Calculated properties

compound	case	method	remark	result
additional Ir atom in porous low-k organosilicate (SiCOH) containing two CH3 groups for every three Si	+1 charge state, Fermi level at the middle of the gap, averaged over supercells using the most stable site in each	DD-PBE0 on r2SCAN geometries	not checked against measurements; the glass is a bond-switching model	E$_{sol}$ vs. isolated Ir atom -2.11 eV
single adatom of Bi at a step of type A (square microfacet) on Ir(111)	-	transition-state theory on RPBE with r2SCAN+rVV10's prefactor	the same calculation in r2SCAN+rVV10 missed its lab check on barriers	step-edge diffusion hop rate per path along the lower side of the step at 25 °C 910 s⁻¹; step-edge diffusion hop rate per path along the lower side of the step at 100 °C 69000 s⁻¹; step-edge diffusion hop rate per path along the lower side of the step at 250 °C 9.7e+06 s⁻¹; step-edge diffusion hop rate per path along the lower side of the step at 400 °C 1.5e+08 s⁻¹
reaction Ru(chd)(CO)3* → Ru(chd)(CO)2* + CO* on Ru/Si-terminated CsCl-type RuSi(110)	chd: 1,3-cyclohexadiene	r2SCAN+rVV10//rev-vdW-DF2	the same calculation in rev-vdW-DF2 missed its lab check	activation energy (E$_{a}$) relative to the adsorbed reactant state 0.31 eV; E$_{TS}$ − E(gas-phase reactant) -1.69 eV
amorphous In-Ga-Zn oxide (In:Ga:Zn = 2:3:1)	mean spectrum of 8 random O atoms, defect-free, quenched sample 7, 1 eV broadening, energy scale calibrated to ZnO's measured peak	LAK with a full core hole on r2SCAN geometries	such values missed their lab check; a learned potential made the glass	O K-edge onset energy (σ = 0.25 Mb) 532.04 eV; O K-edge XAS centroid (528–548 eV) 538.47 eV; O K-edge XANES peak energy (peak 1 of 2) 534.0 eV; absorption peak position E$_{peak}$ at the O K edge (peak 2 of 2) 536.9 eV